Simulation summary

At the r2SCAN+rVV10 level, carbon diselenide in Pa3̄, #205 (at p = 1.5 GPa) shows a minimum optical phonon frequency ω_min at the Γ point (imaginary modes negative) of 34.40 1/cm.